| compound | case | theory | remark | Zn 1s binding energy shift in the initial-state approximation, relative to the Zn mean in the pristine film [eV] | initial-state Zn 1s core-level shift (CLS) from the same atom's binding energy in the pristine structure [eV] |
|---|---|---|---|---|---|
| amorphous InGaZnO4 of low density (5.53 g/cm³) | Zn atom (bonded to 4 O; 2.72 Å from the defect) at interstitial H (charge -1; as H on metal; nearest metals Zn at 1.8 Å, In at 1.9 Å, Ga at 2.6 Å, Zn at 2.7 Å and Ga at 3.4 Å) | r2SCAN | not checked against measurements; a learned potential made the glass; usually not the lowest form at this charge; without the cell's charged background, about 0.2 eV higher per unit of positive charge; with the core hole its sign may differ | 0.04 | 0.04 |